| crystal | space group | case | functional | remark | result |
|---|---|---|---|---|---|
| hexagonal Sn₂Ba | #191 | - | rev-vdW-DF2 | doubtful | Fermi-surface average of vF 5.850 10⁵ m/s |
| rhombohedral Ge₃Ga₂Te₆ | #166 | - | rev-vdW-DF2 | - | volume 26.9 Å3/atom |
| trigonal Re₂W₂S₅Te₃ | #156 | (0001)-plane biaxial strain: +2%, cell clamped out of plane | revTPSS | - | N(E) within ~0.4 eV of EF 0.407 states/eV per atom |
| monoclinic FeZrYGe₂ | #12 | - | r²SCAN+rVV10 | - | heat of formation -0.61 eV per atom |